## tetragonal Fe4CoGa5 [P4/mmm, No. 123]
rMS-RPBEl results
magnetic moment: 0.2 μB per atom

## tetragonal Pt4CoAl5 [P4/mmm, No. 123], sheared by +3% between the [001] and [100] axes
DFT (r2SCAN) results
magnetic moment: 0.1 μB per atom